Computed values

crystal; space group; functional; remark; MgPd2Zn5–MgAu2Zn5 mixing energy (Immm endmembers as reference) [meV per atom]
Mg2Pd3AuZn10; Cm; BEEF-vdW; doubtful: it includes the strain energy of another functional's geometry; 1.339